Computed values

[r2SCAN+rVV10] RuP2(101) [Pnnm]/HfO2(001) [P4_2/nmc] stack: work of separation = 1.24 J/m², shortest distance across = 1.70 Å, interface dipole = 0.437 eV